Computed values

With PBEsol, we obtain for a kink in the [1-10]-directed step bounding the (110) terrace of Cu (#225) (using the kinked (10 11 -2) surface without reconstruction, kink separation 10.1 Å, terraces of width 9.4 Å) a drop in kink creation energy on geometry optimisation of 20 meV and a number of missing neighbors within 3.03 Å per kink, in excess of those of the straight step of 1.